First-principles data

1. orthorhombic Be2ZnTe3 in Cmc21: r2SCAN+rVV10 D_calc 5.34 g/cm³, energy above the convex hull of competing phases 10 meV/atom, atomisation energy per atom 3.30 eV/atom
2. triclinic MnNi2O4 in P-1: r2SCAN+U volume 10.2 Å³/atom